First-principles data

Calculations on the (010) surface plane of orthorhombic TiMo2 (space group Fmmm) (film thickness 6.9 Å) with PBE yield a DOS within ~0.2 eV of EF of 1.400 states/eV per atom.
Calculations on the (10-10) surface plane of trigonal WMoGe2 (space group P-3m1) (film thickness 5.4 Å) with PBEsol yield a DOS within ~0.2 eV of EF of 0.610 states/eV per atom.
With PBE, we obtain for tetragonal CoNiSi4 (space group P4/mmm) a DOS within ~0.2 eV of EF of 0.188 states/eV per atom.
With WC, we obtain for hexagonal CsZrBr3 (space group P63/mmc) a DOS within ~0.2 eV of EF of 0.515 states/eV per atom.
With r²SCAN, we obtain for the (010) surface plane of orthorhombic WMo (space group Imma) (film thickness 4.4 Å) a DOS within ~0.2 eV of EF of 0.977 states/eV per atom.
Calculations on the (110) surface of rock-salt ZrC (space group Fm-3m) (6.7 Å film) with optB86b-vdW yield a DOS within ~0.2 eV of EF of 0.298 states/eV per atom.
With r²SCAN, we obtain for a (001)-oriented film of Ru2Al3 (≈7 Å thick, Al → Cu substitution at the outermost Al sites) a DOS within ~0.2 eV of EF of 1.008 states/eV per atom.
Calculations on the (100) surface of IrCo2Ni (space group P21/m) (5.1 Å film) with PBE yield a DOS within ~0.2 eV of EF of 1.242 states/eV per atom, a spin polarisation near the Fermi level of -54.08 % and a highest spin magnetic moment among all atomic sites of 2.044 μB.
Calculations on a sheet of HfTe2 (space group P-3m1) (5 layers) with r²SCAN yield a DOS within ~0.2 eV of EF of 0.219 states/eV per atom.
With PBE, we obtain for the (100) surface plane of orthorhombic LiSnSb (space group Cmc21) (film thickness 4.3 Å) a DOS within ~0.2 eV of EF of 0.437 states/eV per atom.
With PBEsol, we obtain for a (110) film of RuIrSi2 (about 15 Å thick) a DOS within ~0.2 eV of EF of 0.463 states/eV per atom.
Calculations on Heusler NbRu2Al with PBE yield a DOS within ~0.2 eV of EF of 0.071 states/eV per atom.
With PBE, we obtain for the (010) surface of PdPt5Ge3 (space group Amm2) (11.6 Å film) a DOS within ~0.2 eV of EF of 0.335 states/eV per atom.
With PBE, we obtain for the (100) surface plane of tetragonal ScAuGe (space group P4/nmm) (film thickness 7.1 Å) a DOS within ~0.2 eV of EF of 0.730 states/eV per atom.
Calculations on the (001) surface plane of orthorhombic FeNi4 (space group Immm) (film thickness 6.1 Å) with PW91 yield a DOS within ~0.2 eV of EF of 1.715 states/eV per atom, a spin polarisation near the Fermi level of -73.86 % and a highest spin magnetic moment among all atomic sites of 2.550 μB.
With PBEsol, we obtain for the (110) surface plane of CsCl-type SrCd (film thickness 16.9 Å) a DOS within ~0.2 eV of EF of 0.857 states/eV per atom.